[GGA-PBEsol] MgTaPt2 [P4/mmm]: Debye temperature (elastic) = 326.8 K
[r²SCAN] MgO4Zn3 [Pmc21], N incorporated on the O sublattice (N_O) (site 3 of 4), substituted fraction x = 1/16: total magnetic moment per cell = 1 Bohr magnetons, maximum atom-resolved spin moment = 0.585 Bohr magnetons